Relaxed structures from a DFT study of the reaction Co(C5H5)(CO)* → Co(C5H5)* + CO* (further dissociation; following CoCp(CO)2 → Co(C5H5)(CO)* + CO*; the grafted Co is bonded to three Cu of the surface) on bare Cu(111)

They can include metastable forms and reference structures, such as a clean host or a free molecule. Learned potentials proposed many of the starting structures, and made any amorphous part.

A slab (C7CoCu64H5O2), relaxed in r2SCAN+rVV10 with the first 32 atoms held:
79
Lattice="10.07 0 0 -5.035 8.7209 0 0 0 22.5" pbc="T T F"
Cu 0 1.454 6
Cu 2.518 1.454 6
Cu 5.035 1.454 6
Cu 7.553 1.454 6
Cu -1.259 3.634 6
Cu 1.259 3.634 6
Cu 3.776 3.634 6
Cu 6.294 3.634 6
Cu -2.517 5.814 6
Cu 0 5.814 6
Cu 2.517 5.814 6
Cu 5.035 5.814 6
Cu -3.776 7.994 6
Cu -1.259 7.994 6
Cu 1.259 7.994 6
Cu 3.776 7.994 6
Cu 1.259 0.727 8.056
Cu 3.776 0.727 8.056
Cu 6.294 0.727 8.056
Cu 8.811 0.727 8.056
Cu 0 2.907 8.056
Cu 2.517 2.907 8.056
Cu 5.035 2.907 8.056
Cu 7.552 2.907 8.056
Cu -1.259 5.087 8.056
Cu 1.259 5.087 8.056
Cu 3.776 5.087 8.056
Cu 6.294 5.087 8.056
Cu -2.518 7.267 8.056
Cu 0 7.267 8.056
Cu 2.518 7.267 8.056
Cu 5.035 7.267 8.056
Cu 2.52 0.004 10.096
Cu 5.042 0.009 10.105
Cu 7.541 0.006 10.102
Cu 10.053 -0.001 10.097
Cu 1.25 2.188 10.087
Cu 3.779 2.18 10.099
Cu 6.291 2.195 10.118
Cu 8.788 2.171 10.113
Cu -0.003 4.366 10.082
Cu 2.51 4.369 10.085
Cu 5.033 4.361 10.106
Cu 7.535 4.361 10.105
Cu -1.28 6.542 10.117
Cu 3.784 6.538 10.123
Cu 6.285 6.541 10.093
Cu 1.255 6.562 10.105
Cu 0.014 1.457 12.108
Cu 2.492 1.468 12.115
Cu -1.236 3.649 12.097
Cu 1.254 3.642 12.125
Cu 3.735 3.639 12.12
Cu -0.004 5.812 12.114
Cu 2.505 5.813 12.133
Cu -3.786 8.018 12.12
Cu -1.266 8.004 12.128
Cu 3.767 7.99 12.15
Cu 7.545 1.448 12.19
Cu 4.993 1.476 12.163
Cu 6.269 3.623 12.218
Cu -2.518 5.819 12.2
Cu 5.016 5.82 12.219
Cu 1.256 7.984 12.189
C 6.291 5.131 13.607
Co 6.227 0.779 14.168
C 7.705 1.69 14.243
H -1.353 8.007 14.399
O 8.58 2.255 14.779
O 6.308 5.073 14.776
C -0.53 8.493 14.908
H 3.756 1.865 15.163
H 0.927 6.819 15.193
C 4.522 1.128 15.352
C 0.659 7.85 15.366
C 6.443 0.085 16.093
C 5.716 1.324 16.085
H 6.04 2.249 16.536
H 2.368 8.642 16.558

A slab (C7CoCu64H5O2), relaxed in r2SCAN+rVV10 with the first 32 atoms held:
79
Lattice="10.07 0 0 -5.035 8.7209 0 0 0 22.5" pbc="T T F"
Cu 0 1.454 6
Cu 2.518 1.454 6
Cu 5.035 1.454 6
Cu 7.553 1.454 6
Cu -1.259 3.634 6
Cu 1.259 3.634 6
Cu 3.776 3.634 6
Cu 6.294 3.634 6
Cu -2.517 5.814 6
Cu 0 5.814 6
Cu 2.517 5.814 6
Cu 5.035 5.814 6
Cu -3.776 7.994 6
Cu -1.259 7.994 6
Cu 1.259 7.994 6
Cu 3.776 7.994 6
Cu 1.259 0.727 8.056
Cu 3.776 0.727 8.056
Cu 6.294 0.727 8.056
Cu 8.811 0.727 8.056
Cu 0 2.907 8.056
Cu 2.517 2.907 8.056
Cu 5.035 2.907 8.056
Cu 7.552 2.907 8.056
Cu -1.259 5.087 8.056
Cu 1.259 5.087 8.056
Cu 3.776 5.087 8.056
Cu 6.294 5.087 8.056
Cu -2.518 7.267 8.056
Cu 0 7.267 8.056
Cu 2.518 7.267 8.056
Cu 5.035 7.267 8.056
Cu 2.517 0.004 10.088
Cu 7.546 0.02 10.119
Cu 1.256 2.194 10.1
Cu 3.769 2.2 10.11
Cu 6.291 2.195 10.106
Cu 8.799 2.188 10.093
Cu -0.021 4.358 10.117
Cu 2.519 4.369 10.106
Cu 5.039 4.355 10.115
Cu 7.538 4.359 10.107
Cu -1.26 6.543 10.086
Cu 1.266 6.535 10.112
Cu 3.765 6.532 10.105
Cu 6.275 6.535 10.096
Cu -0.005 8.718 10.085
Cu 5.023 8.718 10.089
Cu 0.001 1.449 12.111
Cu 2.5 1.432 12.115
Cu 5.027 1.424 12.1
Cu 1.231 3.655 12.129
Cu -2.516 5.847 12.111
Cu -0.015 5.829 12.139
Cu -3.773 8.007 12.095
Cu -1.264 7.993 12.129
Cu 1.245 7.999 12.134
Cu 3.763 8.003 12.123
Cu 7.542 1.453 12.218
Cu -1.269 3.649 12.211
Cu 3.774 3.626 12.176
Cu 6.267 3.657 12.236
Cu 2.496 5.832 12.209
Cu 5.041 5.831 12.156
C 7.573 2.898 13.614
C 3.254 3.417 14.186
Co 3.842 5.047 14.169
H 4.751 7.833 14.429
O 2.869 2.419 14.67
O 7.533 2.933 14.784
C 4.484 6.917 14.939
H 6.451 5.856 15.102
C 5.395 5.887 15.325
H 2.292 7.172 15.305
C 3.188 6.586 15.436
C 4.664 4.919 16.055
C 3.298 5.353 16.125
H 5.062 4.005 16.468
H 2.491 4.818 16.603

A slab (C7CoCu64H5O2), relaxed in r2SCAN+rVV10 with the first 32 atoms held:
79
Lattice="10.07 0 0 -5.035 8.7209 0 0 0 22.5" pbc="T T F"
Cu 0 1.454 6
Cu 2.518 1.454 6
Cu 5.035 1.454 6
Cu 7.552 1.454 6
Cu -1.259 3.634 6
Cu 1.259 3.634 6
Cu 3.776 3.634 6
Cu 6.294 3.634 6
Cu -2.518 5.814 6
Cu 0 5.814 6
Cu 2.518 5.814 6
Cu 5.035 5.814 6
Cu -3.776 7.994 6
Cu -1.259 7.994 6
Cu 1.259 7.994 6
Cu 3.776 7.994 6
Cu 1.259 0.727 8.056
Cu 3.776 0.727 8.056
Cu 6.294 0.727 8.056
Cu 8.811 0.727 8.056
Cu 0 2.907 8.056
Cu 2.518 2.907 8.056
Cu 5.035 2.907 8.056
Cu 7.552 2.907 8.056
Cu -1.259 5.087 8.056
Cu 1.259 5.087 8.056
Cu 3.776 5.087 8.056
Cu 6.294 5.087 8.056
Cu -2.518 7.267 8.056
Cu 0 7.267 8.056
Cu 2.518 7.267 8.056
Cu 5.035 7.267 8.056
Cu 2.514 0.004 10.084
Cu 5.027 0.005 10.086
Cu -1.264 2.198 10.108
Cu 1.245 2.203 10.113
Cu 3.769 2.202 10.118
Cu 6.281 2.195 10.106
Cu -2.516 4.364 10.121
Cu -0.001 4.364 10.07
Cu 2.501 4.361 10.123
Cu 5.02 4.364 10.101
Cu -1.258 6.534 10.103
Cu 1.257 6.525 10.128
Cu 3.768 6.532 10.101
Cu 6.281 6.541 10.092
Cu 2.514 8.719 10.099
Cu 5.024 8.718 10.093
Cu -0.014 1.436 12.128
Cu 2.492 1.441 12.11
Cu 5.033 1.435 12.116
Cu 7.539 1.456 12.132
Cu -2.537 5.841 12.131
Cu 5.062 5.843 12.15
Cu -3.773 8.011 12.113
Cu -1.27 8.001 12.126
Cu 1.242 8.006 12.118
Cu 3.768 7.997 12.126
Cu -1.284 3.626 12.203
Cu 1.244 3.635 12.215
Cu 3.761 3.641 12.195
Cu 6.286 3.655 12.154
Cu -0.022 5.835 12.186
Cu 2.519 5.828 12.189
C -0.089 4.39 13.594
C 4.168 3.406 14.225
Co 3.918 5.123 14.165
H 3.757 8.068 14.399
O 4.34 2.37 14.746
O -0.044 4.409 14.764
C 3.762 7.111 14.909
H 1.584 6.602 15.021
C 2.605 6.356 15.269
H 5.936 6.791 15.331
C 4.914 6.461 15.44
C 3.038 5.242 16.027
C 4.468 5.309 16.134
H 2.405 4.468 16.434
H 5.096 4.59 16.637

A slab (C7CoCu64H5O2, net moment 0.6 μB), relaxed in r2SCAN+rVV10 with the first 32 atoms held:
79
Lattice="10.07 0 0 -5.035 8.7209 0 0 0 22.5" pbc="T T F"
Cu 0 1.454 6
Cu 2.518 1.454 6
Cu 5.035 1.454 6
Cu 7.553 1.454 6
Cu -1.259 3.634 6
Cu 1.259 3.634 6
Cu 3.776 3.634 6
Cu 6.294 3.634 6
Cu -2.517 5.814 6
Cu 0 5.814 6
Cu 2.517 5.814 6
Cu 5.035 5.814 6
Cu -3.776 7.994 6
Cu -1.259 7.994 6
Cu 1.259 7.994 6
Cu 3.776 7.994 6
Cu 1.259 0.727 8.056
Cu 3.776 0.727 8.056
Cu 6.294 0.727 8.056
Cu 8.811 0.727 8.056
Cu 0 2.907 8.056
Cu 2.517 2.907 8.056
Cu 5.035 2.907 8.056
Cu 7.552 2.907 8.056
Cu -1.259 5.087 8.056
Cu 1.259 5.087 8.056
Cu 3.776 5.087 8.056
Cu 6.294 5.087 8.056
Cu -2.518 7.267 8.056
Cu 0 7.267 8.056
Cu 2.518 7.267 8.056
Cu 5.035 7.267 8.056
Cu 2.515 0.011 10.093
Cu 5.029 0.017 10.097
Cu 7.546 0.011 10.105
Cu 10.058 0.006 10.095
Cu 1.24 2.175 10.12
Cu 3.778 2.193 10.099
Cu 6.3 2.182 10.119
Cu 8.797 2.176 10.104
Cu -0.002 4.367 10.083
Cu 2.526 4.358 10.108
Cu 5.029 4.358 10.106
Cu 7.529 4.356 10.113
Cu -1.262 6.54 10.087
Cu 1.256 6.542 10.087
Cu 6.28 6.538 10.098
Cu 3.769 6.561 10.12
Cu 2.508 1.459 12.125
Cu 1.246 3.645 12.127
Cu -1.241 3.657 12.097
Cu -2.512 5.839 12.109
Cu -0.002 5.819 12.127
Cu 2.501 5.819 12.138
Cu 5.012 5.826 12.139
Cu -3.77 7.991 12.117
Cu -1.267 7.983 12.105
Cu 1.232 7.977 12.115
Cu 5.021 1.436 12.155
Cu -0.005 1.463 12.211
Cu 7.521 1.46 12.224
Cu 3.754 3.643 12.19
Cu 6.285 3.645 12.198
Cu 3.763 7.994 12.215
C 8.822 0.725 13.612
Co 5.079 2.844 14.188
C 6.434 3.941 14.255
H 2.723 1.083 14.423
O 8.78 0.746 14.781
O 7.239 4.603 14.785
C 3.498 1.635 14.942
H 5.134 0.12 15.13
H 2.539 3.626 15.289
C 4.759 1.106 15.353
C 3.381 2.967 15.439
C 5.421 2.108 16.098
C 4.566 3.262 16.151
H 6.406 2.028 16.531
H 4.8 4.199 16.633

A slab (C7CoCu64H5O2, net moment 0.6 μB), relaxed in r2SCAN+rVV10 with the first 32 atoms held:
79
Lattice="10.07 0 0 -5.035 8.7209 0 0 0 22.5" pbc="T T F"
Cu 0 1.454 6
Cu 2.518 1.454 6
Cu 5.035 1.454 6
Cu 7.553 1.454 6
Cu -1.259 3.634 6
Cu 1.259 3.634 6
Cu 3.776 3.634 6
Cu 6.294 3.634 6
Cu -2.517 5.814 6
Cu 0 5.814 6
Cu 2.517 5.814 6
Cu 5.035 5.814 6
Cu -3.776 7.994 6
Cu -1.259 7.994 6
Cu 1.259 7.994 6
Cu 3.776 7.994 6
Cu 1.259 0.727 8.056
Cu 3.776 0.727 8.056
Cu 6.294 0.727 8.056
Cu 8.811 0.727 8.056
Cu 0 2.907 8.056
Cu 2.517 2.907 8.056
Cu 5.035 2.907 8.056
Cu 7.552 2.907 8.056
Cu -1.259 5.087 8.056
Cu 1.259 5.087 8.056
Cu 3.776 5.087 8.056
Cu 6.294 5.087 8.056
Cu -2.518 7.267 8.056
Cu 0 7.267 8.056
Cu 2.518 7.267 8.056
Cu 5.035 7.267 8.056
Cu 2.515 0.011 10.094
Cu 5.03 0.017 10.098
Cu 7.547 0.009 10.103
Cu 10.059 0.005 10.095
Cu 1.241 2.175 10.119
Cu 3.778 2.193 10.099
Cu 6.299 2.183 10.12
Cu 8.797 2.177 10.102
Cu -0.003 4.368 10.082
Cu 2.526 4.359 10.106
Cu 5.03 4.358 10.105
Cu 7.528 4.356 10.113
Cu -1.262 6.541 10.087
Cu 1.256 6.542 10.087
Cu 6.279 6.539 10.098
Cu 3.771 6.56 10.121
Cu 2.509 1.46 12.126
Cu 1.244 3.647 12.123
Cu -1.242 3.659 12.096
Cu -2.514 5.84 12.109
Cu -0.003 5.821 12.127
Cu 2.502 5.82 12.137
Cu 5.017 5.823 12.146
Cu -3.769 7.991 12.119
Cu -1.268 7.985 12.108
Cu 1.233 7.977 12.117
Cu 5.02 1.434 12.158
Cu -0.005 1.463 12.206
Cu 7.523 1.455 12.213
Cu 3.754 3.646 12.182
Cu 6.282 3.644 12.202
Cu 3.764 7.992 12.216
C 8.819 0.735 13.608
Co 5.045 2.859 14.187
C 6.504 3.815 14.263
H 2.529 1.335 14.426
O 8.777 0.764 14.777
O 7.375 4.376 14.805
C 3.358 1.805 14.941
H 4.843 0.139 15.115
C 4.563 1.155 15.346
H 2.598 3.878 15.304
C 3.372 3.14 15.447
C 5.321 2.084 16.095
C 4.582 3.313 16.158
H 6.296 1.909 16.523
H 4.908 4.219 16.646

A slab (C7CoCu64H5O2, net moment 1.4 μB), relaxed in r2SCAN+rVV10 with the first 32 atoms held:
79
Lattice="10.07 0 0 -5.035 8.7209 0 0 0 22.5" pbc="T T F"
Cu 0 1.454 6
Cu 2.518 1.454 6
Cu 5.035 1.454 6
Cu 7.553 1.454 6
Cu -1.259 3.634 6
Cu 1.259 3.634 6
Cu 3.776 3.634 6
Cu 6.294 3.634 6
Cu -2.517 5.814 6
Cu 0 5.814 6
Cu 2.517 5.814 6
Cu 5.035 5.814 6
Cu -3.776 7.994 6
Cu -1.259 7.994 6
Cu 1.259 7.994 6
Cu 3.776 7.994 6
Cu 1.259 0.727 8.056
Cu 3.776 0.727 8.056
Cu 6.294 0.727 8.056
Cu 8.811 0.727 8.056
Cu 0 2.907 8.056
Cu 2.517 2.907 8.056
Cu 5.035 2.907 8.056
Cu 7.552 2.907 8.056
Cu -1.259 5.087 8.056
Cu 1.259 5.087 8.056
Cu 3.776 5.087 8.056
Cu 6.294 5.087 8.056
Cu -2.518 7.267 8.056
Cu 0 7.267 8.056
Cu 2.518 7.267 8.056
Cu 5.035 7.267 8.056
Cu 2.515 0.005 10.085
Cu 5.033 0.004 10.084
Cu 7.542 0.002 10.104
Cu 10.067 0.002 10.106
Cu 1.231 2.179 10.104
Cu 3.772 2.186 10.085
Cu 6.309 2.195 10.126
Cu 8.803 2.176 10.094
Cu -0.001 4.366 10.088
Cu 2.517 4.361 10.102
Cu 5.026 4.361 10.105
Cu 7.539 4.365 10.093
Cu -1.279 6.527 10.103
Cu 6.288 6.546 10.106
Cu 1.254 6.551 10.102
Cu 3.786 6.552 10.134
Cu 2.472 1.489 12.111
Cu 5.053 1.476 12.124
Cu -1.248 3.65 12.11
Cu 1.244 3.651 12.132
Cu 0.001 5.807 12.133
Cu 2.505 5.818 12.139
Cu -1.259 7.951 12.108
Cu -0.01 1.467 12.199
Cu 7.543 1.461 12.205
Cu 3.747 3.613 12.157
Cu 6.288 3.639 12.206
Cu -2.518 5.813 12.197
Cu 5.015 5.823 12.204
Cu -3.743 8.024 12.151
Cu 1.217 7.996 12.158
Cu 3.766 7.989 12.202
C 8.809 0.719 13.599
C 6.278 5.114 13.6
Co 3.734 0.703 13.933
O 8.813 0.723 14.769
O 6.29 5.111 14.77
H -3.473 8.508 15.542
C 2.56 0.195 15.603
H 2.187 2.397 15.65
H -1.184 7.089 15.604
C -1.264 8.165 15.627
H 5.904 0.124 15.688
C 4.853 0.372 15.684
C 2.89 1.578 15.654
C 4.313 1.686 15.704
H 4.882 2.603 15.735

A slab (C7CoCu64H5O2, net moment 1.4 μB), relaxed in r2SCAN+rVV10 with the first 32 atoms held:
79
Lattice="10.07 0 0 -5.035 8.7209 0 0 0 22.5" pbc="T T F"
Cu 0 1.454 6
Cu 2.518 1.454 6
Cu 5.035 1.454 6
Cu 7.553 1.454 6
Cu -1.259 3.634 6
Cu 1.259 3.634 6
Cu 3.776 3.634 6
Cu 6.294 3.634 6
Cu -2.517 5.814 6
Cu 0 5.814 6
Cu 2.517 5.814 6
Cu 5.035 5.814 6
Cu -3.776 7.994 6
Cu -1.259 7.994 6
Cu 1.259 7.994 6
Cu 3.776 7.994 6
Cu 1.259 0.727 8.056
Cu 3.776 0.727 8.056
Cu 6.294 0.727 8.056
Cu 8.811 0.727 8.056
Cu 0 2.907 8.056
Cu 2.517 2.907 8.056
Cu 5.035 2.907 8.056
Cu 7.552 2.907 8.056
Cu -1.259 5.087 8.056
Cu 1.259 5.087 8.056
Cu 3.776 5.087 8.056
Cu 6.294 5.087 8.056
Cu -2.518 7.267 8.056
Cu 0 7.267 8.056
Cu 2.518 7.267 8.056
Cu 5.035 7.267 8.056
Cu 2.513 0.003 10.084
Cu 5.032 0.003 10.084
Cu 7.541 0.002 10.104
Cu 10.066 0.002 10.106
Cu 1.232 2.178 10.106
Cu 3.771 2.184 10.086
Cu 6.312 2.196 10.118
Cu 8.805 2.177 10.093
Cu 0 4.367 10.089
Cu 2.517 4.361 10.102
Cu 5.025 4.36 10.105
Cu 7.541 4.367 10.093
Cu -1.28 6.528 10.107
Cu 6.287 6.545 10.107
Cu 1.254 6.55 10.102
Cu 3.785 6.552 10.135
Cu 2.472 1.479 12.117
Cu 5.068 1.481 12.109
Cu 1.244 3.649 12.133
Cu -1.247 3.651 12.109
Cu -0.002 5.81 12.134
Cu 2.503 5.815 12.14
Cu -3.751 8.02 12.149
Cu -1.266 7.962 12.116
Cu -0.009 1.465 12.202
Cu 7.549 1.462 12.198
Cu 3.746 3.607 12.158
Cu 6.292 3.641 12.198
Cu -2.52 5.816 12.203
Cu 5.011 5.819 12.205
Cu 1.214 7.995 12.158
Cu 3.761 7.987 12.203
C 8.803 0.72 13.599
C 6.272 5.103 13.6
Co 3.787 0.749 13.932
O 8.795 0.729 14.769
O 6.278 5.088 14.77
H 5.897 1.919 15.525
H 3.478 3.102 15.527
C 4.944 1.417 15.582
C 3.663 2.04 15.596
H 0.476 7.976 15.646
C 4.737 0.008 15.66
C 2.67 1.025 15.689
H 1.603 1.182 15.719
C -1.696 8.484 15.73
H -2.168 7.515 15.791

A slab (C7CoCu64H5O2, net moment 1.5 μB), relaxed in r2SCAN+rVV10 with the first 32 atoms held:
79
Lattice="10.07 0 0 -5.035 8.7209 0 0 0 22.5" pbc="T T F"
Cu 0 1.454 6
Cu 2.518 1.454 6
Cu 5.035 1.454 6
Cu 7.553 1.454 6
Cu -1.259 3.634 6
Cu 1.259 3.634 6
Cu 3.776 3.634 6
Cu 6.294 3.634 6
Cu -2.517 5.814 6
Cu 0 5.814 6
Cu 2.517 5.814 6
Cu 5.035 5.814 6
Cu -3.776 7.994 6
Cu -1.259 7.994 6
Cu 1.259 7.994 6
Cu 3.776 7.994 6
Cu 1.259 0.727 8.056
Cu 3.776 0.727 8.056
Cu 6.294 0.727 8.056
Cu 8.811 0.727 8.056
Cu 0 2.907 8.056
Cu 2.517 2.907 8.056
Cu 5.035 2.907 8.056
Cu 7.552 2.907 8.056
Cu -1.259 5.087 8.056
Cu 1.259 5.087 8.056
Cu 3.776 5.087 8.056
Cu 6.294 5.087 8.056
Cu -2.518 7.267 8.056
Cu 0 7.267 8.056
Cu 2.518 7.267 8.056
Cu 5.035 7.267 8.056
Cu 2.512 0.004 10.092
Cu 7.546 0.006 10.094
Cu 10.065 0.005 10.101
Cu -1.267 2.194 10.113
Cu 1.239 2.174 10.108
Cu 3.771 2.185 10.088
Cu 6.312 2.189 10.123
Cu -0.011 4.357 10.121
Cu 2.511 4.367 10.085
Cu 5.045 4.362 10.103
Cu 7.541 4.361 10.074
Cu -3.77 6.529 10.112
Cu -1.276 6.539 10.132
Cu 1.251 6.539 10.087
Cu 3.77 6.56 10.114
Cu -0.007 8.72 10.087
Cu 2.481 1.443 12.132
Cu 5.058 1.426 12.115
Cu 3.757 3.683 12.114
Cu 0.011 5.829 12.135
Cu 2.502 5.828 12.13
Cu 5.008 5.838 12.13
Cu -3.771 7.982 12.126
Cu 1.237 7.976 12.116
Cu 7.541 1.436 12.19
Cu -0.001 1.462 12.2
Cu 1.267 3.637 12.164
Cu 6.241 3.623 12.242
Cu -1.263 3.657 12.184
Cu -2.533 5.823 12.216
Cu -1.269 8.011 12.167
Cu 3.766 7.991 12.214
C 8.807 0.736 13.601
C -2.515 4.355 13.604
Co 3.803 2.2 13.946
O 8.8 0.775 14.77
O 7.558 4.319 14.772
C 4.009 0.972 15.646
H 6.093 1.784 15.633
H -0.867 8.626 15.599
H 1.776 1.147 15.69
C 2.743 1.626 15.681
C 5.029 1.964 15.653
C 2.988 3.032 15.702
C 4.393 3.242 15.688
H 2.235 3.805 15.703
H 4.893 4.197 15.69

A slab (C7CoCu64H5O2, net moment 1.4 μB), relaxed in r2SCAN+rVV10 with the first 32 atoms held:
79
Lattice="10.07 0 0 -5.035 8.7209 0 0 0 22.5" pbc="T T F"
Cu 0 1.454 6
Cu 2.518 1.454 6
Cu 5.035 1.454 6
Cu 7.552 1.454 6
Cu -1.259 3.634 6
Cu 1.259 3.634 6
Cu 3.776 3.634 6
Cu 6.294 3.634 6
Cu -2.518 5.814 6
Cu 0 5.814 6
Cu 2.518 5.814 6
Cu 5.035 5.814 6
Cu -3.776 7.994 6
Cu -1.259 7.994 6
Cu 1.259 7.994 6
Cu 3.776 7.994 6
Cu 1.259 0.727 8.056
Cu 3.776 0.727 8.056
Cu 6.294 0.727 8.056
Cu 8.811 0.727 8.056
Cu 0 2.907 8.056
Cu 2.518 2.907 8.056
Cu 5.035 2.907 8.056
Cu 7.552 2.907 8.056
Cu -1.259 5.087 8.056
Cu 1.259 5.087 8.056
Cu 3.776 5.087 8.056
Cu 6.294 5.087 8.056
Cu -2.518 7.267 8.056
Cu 0 7.267 8.056
Cu 2.518 7.267 8.056
Cu 5.035 7.267 8.056
Cu 2.517 0.003 10.107
Cu 5.031 0.002 10.085
Cu 7.545 0.001 10.084
Cu 10.058 0.002 10.104
Cu -1.244 2.176 10.101
Cu 1.252 2.179 10.099
Cu 3.751 2.177 10.099
Cu 6.288 2.202 10.102
Cu -0.007 4.367 10.089
Cu 2.512 4.368 10.09
Cu 5.038 4.361 10.107
Cu 7.538 4.36 10.106
Cu -1.281 6.539 10.125
Cu 1.253 6.541 10.089
Cu 3.787 6.537 10.128
Cu -3.782 6.555 10.116
Cu 4.985 1.482 12.11
Cu 7.583 1.478 12.111
Cu -1.24 3.64 12.121
Cu 3.74 3.641 12.12
Cu 1.249 3.663 12.124
Cu -0.005 5.813 12.133
Cu 2.507 5.812 12.137
Cu 1.252 7.961 12.12
Cu -0.008 1.468 12.205
Cu 2.508 1.468 12.203
Cu 6.287 3.6 12.244
Cu -2.516 5.815 12.21
Cu 5.018 5.816 12.215
Cu -3.785 8.006 12.185
Cu -1.229 7.999 12.161
Cu 3.731 7.999 12.16
C 1.24 0.723 13.597
C 6.289 5.1 13.61
Co 6.281 0.756 13.932
O 1.25 0.706 14.767
O 6.293 5.091 14.78
H 4.069 0.196 15.643
C 7.041 1.736 15.64
C 5.614 1.804 15.638
H 7.717 2.577 15.622
H 5.024 2.707 15.613
H 3.387 8.705 15.644
C 7.411 0.364 15.661
C 5.112 0.475 15.659
H 1.135 7.222 15.696
C 1.187 8.299 15.677
